When the (11-20) facet of rhombohedral Y5CN4 (No. 166) (6.9 Å film) is calculated with PBEsol, the density of states within about 0.2 eV of the Fermi level is 0.473 states/eV per atom.
We ran r2SCAN+SOC on the (100) facet of tetragonal Hf2Zn (No. 139) (8.0 Å film) and found that its density of states within about 0.2 eV of the Fermi level is 0.904 states/eV per atom.
We ran r2SCAN+SOC on the (101) facet of tetragonal Sr3Mg2 (No. 123) (12.3 Å film) (remark: doubtful) and found that its density of states within about 0.2 eV of the Fermi level is 0.923 states/eV per atom.
When the (001) surface of CoPd2 (Immm) (8.1 Å film) is calculated with PBEsol+SOC, the density of states within about 0.2 eV of the Fermi level is 1.194 states/eV per atom, the largest spin moment on one atom is 2.057 μB and the largest orbital moment on one atom, in size is 0.090 μB.